Simulation summary

The neutral V_As defect in trigonal LiCrAsBr in P3m1 (36-atom supercell, referenced to the pure elements) was studied in PBE, where its defect formation energy equals 1.96 eV. Within PET-OMat-S+D3(BJ) (machine-learned potential), a neutral In vacancy in InGaPAs in P3m1 (36-atom cell, from the pure elements) is found to have a defect formation energy of 3.61 eV. Within PBE, the neutral V_Si defect (next to 1 Ge and 3 Si) in cubic GeSi₇ in P4̄3m (Ge-rich limit, 32-atom supercell) is found to have a defect formation energy of 3.46 eV. The neutral V_Nb defect (site 1 of 3) in orthorhombic TaNb₃N₄ in Pmm2 (32-atom supercell, referenced to the pure elements) was studied in MACE-MPA-0 (machine-learned potential), where its defect formation energy equals 2.37 eV.